DFT-r2SCAN run on diamond cubic Si (space group Fd-3m), O on Si's site, charge 0 (remark: such values missed their lab check; one k-point can split like atoms by about 0.3 eV; the frozen core may make Si's shifts 10 to 20% too large) finished: initial-state ΔBE(Si 2p) vs. defect-free crystal (single atom at r = 4.3 Å from defect center) = -0.08 eV
DFT-r2SCAN run on 4H-silicon carbide, F_C–N_C, 4H polytype, charge state 0, at the C site with 4 Si neighbors at 1.89 Å and the C site with 4 Si neighbors at 1.88–1.90 Å (remark: such values missed their lab check; the frozen core may make Si's shifts 10 to 20% too large) finished: initial-state ΔBE(Si 2p) vs. defect-free crystal (single atom at r = 3.3 Å from defect center) = -0.04 eV
DFT-r2SCAN run on beta-silicon nitride, Va_N–Va_Si, -3 charge state, on the 3-fold coordinated N site (N–Si = 1.73 Å) (remark: such values missed their lab check; the frozen core may make Si's shifts 10 to 20% too large) finished: Si 2p ΔBE (initial state, defective minus perfect crystal, 2-atom average at 2.1 Å from the defect center) = -0.96 eV, Si 2p ΔBE (initial state, defective minus perfect crystal, 2-atom average at 3.0 Å from the defect center) = -2.38 eV, Si 2p ΔBE (initial state, defective minus perfect crystal, 2-atom average at 3.3 Å from the defect center) = -2.21 eV, Si 2p ΔBE (initial state, defective minus perfect crystal, 2-atom average at 3.6 Å from the defect center) = -2.32 eV
DFT-r2SCAN run on alpha-quartz silica, F_O defect, q = +1 (remark: such values missed their lab check; the frozen core may make Si's shifts 10 to 20% too large) finished: initial-state ΔBE(Si 2p) vs. defect-free crystal (single atom at r = 1.7 Å from defect center) = 2.13 eV, initial-state ΔBE(Si 2p) vs. defect-free crystal (single atom at r = 1.8 Å from defect center) = 2.17 eV, initial-state ΔBE(Si 2p) vs. defect-free crystal (single atom at r = 3.6 Å from defect center) = 0.92 eV
DFT-r2SCAN run on zinc-blende SiGe (space group F-43m, #216), Ta_Si defect, ordered alloy, q = +1 (remark: such values missed their lab check; one k-point can split like atoms by about 0.3 eV; the frozen core may make Si's shifts 10 to 20% too large) finished: initial-state ΔBE(Si 2p) vs. defect-free crystal (single atom at r = 3.1 Å from defect center) = 0.32 eV, Si 2p ΔBE (initial state, defective minus perfect crystal, 2-atom average at 3.2 Å from the defect center) = 0.53 eV, initial-state ΔBE(Si 2p) vs. defect-free crystal (single atom at r = 3.9 Å from defect center) = 0.06 eV, initial-state Si 2p core-level binding-energy shift relative to the perfect crystal (single atom 4.0 Å from the defect center, lower value of the 2 inequivalent sites at that distance) = 0.06 eV, initial-state Si 2p core-level binding energy shift relative to the pristine crystal, averaged over 2 atoms at 4.0 Å from the defect center (higher value of 2 inequivalent site types at that distance) = 0.13 eV, initial-state ΔBE(Si 2p) vs. defect-free crystal (single atom at r = 4.6 Å from defect center) = 0.32 eV